Computed values

A cadmium vacancy in Mg2CdO3 in #164 was studied in r²SCAN with HSE06 band edges, where its number of unpaired spins in charge state +2 equals 0.00, its number of unpaired spins in charge state -1 equals 1 and its number of unpaired spins in charge state -2 equals 0.00.
A germanium vacancy complexed with a substitutional boron impurity at the silicon site in zinc-blende SiGe in #216 (an ordered alloy) was studied in DFT (r2SCAN) (remark: B_Si–v_Ge(-1) can rearrange into a lower defect; B_Si(-1) can rearrange into a lower defect; v_Ge(0) can rearrange into a lower defect), where its binding energy (B_{Si}^{-1} + V_{Ge}^{0} -> (B_{Si}–V_{Ge})^{-1}, positive if bound) equals 0.15 eV.